We ran r²SCAN on AlN (wurtzite), Be content 12.5% and Hf content 12.5% of cation sites (0 GPa, Al₃₆Be₆Hf₆N₄₈ quasirandom supercell, single configuration, one polar domain) (remark: not checked against measurements) and found that its piezoelectric stress constant e33 is 2.24 C/m², its piezoelectric stress constant e31 is -0.74 C/m², its piezoelectric stress constant e15 is -0.18 C/m² and its e31,f is -1.74 C/m².